Q: What does RPBE//rev-vdW-DF2 give for the H-transfer step from adsorbed CH3N(CH2)NH2 to the Ru(0001) surface, CH3N(CH2)NH2* → CH3N(CH)NH2* + H* (remark: not checked against measurements)?
A: The reaction energy for separately adsorbed reactants and products is -0.09 eV.

Task: estimate the rev-vdW-DF2//r²SCAN+rVV10 result for the reaction [C6H5O]* + MoO2Cl2 → Cl* + [C6H5O]MoO2Cl* at a full inhibitor layer of phenol (bound by phenol → C6H5O* + ½ H2; 2.6 per nm²) on bare Mo(110) surface (1.54 nm² cell) (remark: not checked against measurements).
Answer: energy of the adsorbed products relative to the separated reactants 0.09 eV